Simulation summary

Compound & Symmetry & Case & Theory & Result & expt. \\
\hline
Bi2Sb2Te3Se3 & R3m & - & HSE06 & calculated band gap 0.54 eV & - \\
half-Heusler TiPtSn & - & - & HSE06 & calculated Eg (direct) 2.18 eV; calculated energy gap including spin-orbit interaction 1.25 eV & - \\
WCd7Zn8Sn16Sb32 & No. 81 & - & r²SCANh & mass density 5.74 g/cm³; formation energy with respect to competing phases 53 meV per atom & - \\
Ba4Pd3 & C2/m & - & r2SCAN & mass density 5.76 g/cm³; formation energy with respect to competing phases 16 meV per atom; E_coh 3.44 eV/atom; DOS(EF) 0.40 per eV per atom & - \\
calcium palladium phosphide (Ca2Pd5P2) & No. 123 & - & r2SCAN & mass density 7.46 g/cm³; formation energy with respect to competing phases 37 meV per atom; E_coh 4.36 eV/atom; DOS(EF) 0.25 per eV per atom & - \\
Cu2ZnSiTe4 & I-4 & no spin & HSE06 & calculated band gap 1.42 eV & Cu2ZnSiTe4 (stannite, I-42m): band gap 1.47 eV (300 K, direct) \\
Sc2InN & P63/mmc & (20-23) surface & r2SCAN & surface energy γ 1.41 J/m^2 & - \\
erbium niobium nitride (ErNbN2) & No. 166 & - & r2SCAN & mass density 9.97 g/cm³; formation energy with respect to competing phases 105 meV per atom; DOS(EF) 0.37 per eV per atom & - \\